{"compound": "isolated Ta atom on 2×1-reconstructed Si(100) with each dimer atom capped by one H", "system": "surface reactions not excluded", "method": "rev-vdW-DF2", "remark": "the same calculation in r2SCAN+rVV10 missed its lab check; it reacts with the surface, and a lower structure may well be missing", "binding energy relative to the free atom (positive = bound) [eV]": 5.02}
{"compound": "single Mo adatom on bare Ti-terminated TiN(111)", "system": "without surface reaction", "method": "RPBE", "remark": "the same calculation in r2SCAN+rVV10 missed its lab check; the program warned about an electronic state; the slab's magnetism may be an artefact", "binding energy relative to the free atom (positive = bound) [eV]": 3.92}